Simulation summary

vacuum-separated Hf0.5Zr0.5O2 (010) slab containing 6 cation planes and constructed from the non-centrosymmetric orthorhombic structure (space group Pca2_1), polar axis c, Hf and Zr in alternate planes, with 1 HCl taken up on each face per 27 Å² cell; HSE06 on r²SCAN+rVV10 geometries (remark: not checked against measurements); surface formation energy (mean of both faces, relative to the crystal and free HCl at 0 K) 0.69 J m⁻²; E − E_ref (ref.: bulk monoclinic P21/c with isolated HCl at 0 K) 257.4 meV per cation; parent bulk phase energy with the monoclinic (P21/c) bulk set to zero 66.5 meV per cation; total-energy change on adsorption per HCl added to the pristine slab (negative if stabilizing) -1.886 eV
a free-standing (100) film of 8 cation layers cut from tetragonal (P42/nmc) HfO2, indexed on a 3.6 × 3.6 × 5.2 Å cell, with 5 H2O taken up on each face per 37 Å² cell; one-shot HSE06 on r²SCAN+rVV10 orbitals and geometries (remark: the same calculation in r2SCAN+rVV10 missed its lab check; it may have no barrier to the lower form; only metastable); surface formation energy (mean of both faces, relative to the crystal and free H2O at 0 K) -0.64 J m⁻²
a free-standing (100) film of 6 cation layers cut from monoclinic (P21/c) ZrO2, at -1.5% biaxial strain, bare; r²SCAN on r²SCAN+rVV10 geometries (remark: not checked against measurements); surface formation energy (mean of both faces, relative to the equally strained crystal) 1.78 J m⁻²; E_rel (ref. bulk m-phase, P21/c, at zero strain) 522.7 meV per cation; energy of the bulk counterpart under the same strain above the strain-free bulk P21/c phase 25.1 meV per cation; magnitude of the vacuum-level step across the film 0.00 eV